DFT (LDA) run on hexagonal vanadium diboride, under biaxial strain of -1.6% in the (0001) plane finished: near-Fermi-level density of states (DOS, window half-width ≈ 0.2 eV) = 0.389 states/eV per atom, average Fermi velocity = 5.118 10⁵ m/s, total energy per atom referenced to zero strain = 9.754 meV atom⁻¹, mean in-plane normal stress in the tension-positive convention = -13.43 GPa